Computed values

At the PBEsol level, ordered Mg0.25Cd0.5Zn0.25Te in I-4 shows a c13 of 35.90 GPa, a c33 of 55.41 GPa, a c44 of 20.94 GPa and a Voigt-Reuss-Hill Poisson ratio ν_VRH of 0.338.